V_O near the interfaces of SiO₂ on polar-terminated GaN, amorphous SiO₂ on GaN(0001) (Ga face), interface no. 1, 5.8 Å from the interface into the SiO₂, site with 2 Si nearest neighbours
functional: HISS
remark: one site in one model; not converged with the cell's size; the same calculation in HSE06 missed its lab check
Et − Ev (+2/0), GaN: 2.77 eV

oxygen vacancy near the Al₂O₃/GaN(0001) interface, amorphous Al₂O₃ on GaN(0001) (Ga face), interface no. 1, 2.7 Å from the interface into the Al₂O₃, site with 3 Al nearest neighbours
functional: HSE06
remark: one site in one model; one charge is only metastable; includes a wider rearrangement of the stack; a nearby site is lower; a lower state of another sort isn't counted; not converged with the cell's size; a lower structure may be missing; this method missed its lab check
Et − Ev (+2/0), GaN: 3.45 eV
conduction band minimum of GaN minus the (+2/0) charge transition level: -0.23 eV
(+2/0) charge transition level above the VBM of amorphous Al₂O₃: 4.15 eV
separation between the amorphous Al₂O₃ conduction-band edge and the +2/0 trap level, EC − Et: 1.29 eV